Simulation summary

cubic BAs, +2.25% shear strain between [110] and [001]; WC; calculated min. direct gap: 2.967 eV [expt.: unstrained BAs (F-43m): smallest direct gap = 4.12 eV (298 K, ellipsometry)]
monoclinic Au<sub>2</sub>ZnSiS<sub>2</sub>Te<sub>2</sub> (C2, No. 5); PBEsol; electron effective mass m*: 0.25 m_0
monoclinic CaBi<sub>2</sub>S<sub>2</sub>O<sub>2</sub> (Cm, No. 8); PBEsol; V/N: 22.8 Å³/atom
monoclinic PdPtAuCu<sub>2</sub> (Cm, No. 8), at 2.5 GPa; HSE06; V/N: 14.2 Å³/atom
BeHg3TeS3 (R3m); HSE06; electron effective mass m*: 0.12 m_0
orthorhombic CdZn<sub>3</sub>S<sub>2</sub>Se<sub>2</sub> (Amm2, No. 38); LDA; softest optical mode frequency at q = 0 (negative if unstable): 41.61 cm^-1
Ga4Se3S5 (P1), -1.2% biaxial strain in the (001) plane; PBEsol (remark: doubtful); static relative permittivity: 12.8
orthorhombic Cs<sub>2</sub>PtS<sub>2</sub> (Immm, No. 71); PBEsol; polycrystalline transverse sound velocity: 1.680 km/s; Debye temperature Θ<sub>D</sub> from the average sound velocity: 183.9 K
AuAg (Pmmn); r2SCAN+SOC; E<sub>form</sub>: -0.06 eV/atom [expt.: Ag0.5Au0.5 (alloy, Fm-3m): formation enthalpy = -0.95 kcal/mol, or -0.0412 eV/atom (solid solution)]
monoclinic Zn<sub>2</sub>Si<sub>2</sub>PAs<sub>3</sub> (C2, No. 5), +1% biaxial strain in the (001) plane; DD-RSH-CAM; calculated VBM–CBM gap: 1.81 eV
trigonal Hf<sub>2</sub>TiSnC<sub>4</sub> (P3m1, No. 156); vdW-DF-cx; V/N: 15.1 Å³/atom
tetragonal CsNaPdH<sub>2</sub> (I4mm, No. 107), +1.5% biaxial strain in the (001) plane, other dimensions held; HSE06; calculated min. direct gap: 1.635 eV
rhombohedral Zn<sub>4</sub>SnTe<sub>5</sub> (R-3m, No. 166); LDA (remark: doubtful: it includes the strain energy of another functional's geometry); E<sub>form</sub>: -0.16 eV/atom
PdAuIn2 (P-3m1), +3% biaxial strain in the (0001) plane, other dimensions held; r2SCAN-L; density of states within about 0.2 eV of the Fermi energy: 0.441 states/eV per atom; mean Fermi velocity ⟨v<sub>F</sub>⟩: 8.847 10⁵ m/s; strain energy: 18.45 meV/atom; average in-plane stress (tensile positive): 4.099 GPa
trigonal MgZn<sub>5</sub>Se<sub>2</sub>Te<sub>4</sub> (P3m1, No. 156); PET-OMAD-S (machine-learned potential); K<sub>0</sub>: 49 GPa
rhombohedral Zn<sub>4</sub>SSe<sub>2</sub>Te (R3m, No. 160); PBEsol+D3(BJ); electron effective mass m*: 0.11 m_0
rhombohedral LaAg<sub>2</sub>Zn (R-3m, No. 166); rev-vdW-DF2; E<sub>form</sub>: -0.25 eV/atom
tetragonal AgCd<sub>2</sub>InS<sub>4</sub> (I-42m, No. 121), -1.5% biaxial strain in the (001) plane; PBEsol; strain energy: 1.666 meV/atom; average in-plane stress (tensile positive): -0.739 GPa
Nb3TaMo4 (P4/mmm); PBEsol; softest optical mode frequency at q = 0 (negative if unstable): 59.82 cm^-1
Ag2HgGeSe3Te (Cm), at 2 GPa; HSE12; calculated VBM–CBM gap: 0.80 eV
cubic Cs<sub>2</sub>RbWF<sub>6</sub> (Fm-3m, No. 225); AM05; density of states within about 0.2 eV of the Fermi energy: 1.625 states/eV per atom
monoclinic Ni<sub>2</sub>GeO<sub>6</sub> (C2/m, No. 12); ωB97X; calculated VBM–CBM gap: 7.55 eV
tetragonal Bi<sub>3</sub>S<sub>3</sub>O<sub>2</sub> (I4/mmm, No. 139), +0.8% biaxial strain in the (001) plane; DSH; calculated VBM–CBM gap: 0.79 eV
InBN2 (P-4m2), +1.5% biaxial strain in the (110) plane; PET-MAD-S 1.6 (machine-learned potential); strain energy: 4.870 meV/atom; average in-plane stress (tensile positive): 5.175 GPa
LiO (P-6m2); PET-OMAD-S (machine-learned potential); total-energy difference E − E_C2/m: 11.67 meV/atom
InBrI2 (P-1); DD-r2SCANH; calculated min. direct gap: 4.266 eV
rhombohedral CsYSTe (R3m, No. 160); PBEsol; E<sub>form</sub>: -1.63 eV/atom
NiPdAu2Sn8 (I4/mmm); LDA (remark: doubtful: it includes the strain energy of another functional's geometry); E<sub>form</sub>: -0.22 eV/atom
rhombohedral Ga<sub>4</sub>AlP<sub>2</sub>As<sub>3</sub> (R3m, No. 160); HSE06; calculated min. direct gap: 1.902 eV; m<sub>h</sub>* (harmonic average over directions): 0.193 m_0
trigonal Sc<sub>2</sub>Se (P-3m1, No. 164); PBEsol; resistivity–mean free path product in the basal plane: 20.66 10⁻¹⁶ Ω m²; out-of-plane (c-axis) ρλ product: 20.34 10⁻¹⁶ Ω m²
Zr3S3SeTe2 (P31m); HSE06+D3(BJ); calculated min. direct gap: 1.214 eV
orthorhombic BaSrCa<sub>2</sub>O<sub>4</sub> (Cmmm, No. 65); SCAN+rVV10; V/N: 16.6 Å³/atom